Within Tersoff (force field), SiGe (Pmma) is found to have an energy relative to the zinc blende structure of -1.65 meV/atom.